DFT results

Formula & Symmetry & Case & Functional & Remark & Result \\
\hline
In6PAs2Sb3 & P1 & lead on the indium site (Pb_In) (site 5 of 6), substitution level 1/12 & SOGGA & doubtful & substitution energy E_sub 0.89 eV \\
SrMgBiI & R-3m & 2D form, 1 monolayer & rVV10 & - & formation energy from the elements -1.10 eV atom⁻¹ \\
Co2Ga3 & P-3m1 & mercury on the gallium site (Hg_Ga) (11-fold site), dopant: Hg, 16.7% & vdW-DF2 & - & density of states N(E) averaged over approximately E_F ± 0.4 eV 0.862 states/eV per atom \\
PtNiSi & P4/nmm & - & DFT (PBEsol) & - & bulk modulus B_0 235 GPa \\
Ti3Cu2 & I4/mmm & (110) facet, 8.7-Å-thick slab & DFT (PBEsol) & - & density of states N(E) averaged over approximately E_F ± 0.2 eV 1.018 states/eV per atom \\
Th7Te12 & P-6 & - & r²SCAN-L & - & density of states N(E) averaged over approximately E_F ± 0.4 eV 0.473 states/eV per atom \\
In3Ga3N4As2 & Cm & neutral indium-on-gallium antisite (In_Ga) (next to 4 N), supercell of 36 atoms & DFT (PBEsol) & - & density of states N(E) averaged over approximately E_F ± 0.4 eV 0.086 states/eV per atom \\
TeO3 & R-3c & germanium on the oxygen site (Ge_O), substitution level 1/24 & DFT (r2SCAN) & - & cell parameter a 5.133 Å; c lattice constant 13.37 Å; mean dopant-site bond length (CN = 2) 2.026 Å; change in cell volume per atom 9.475 % \\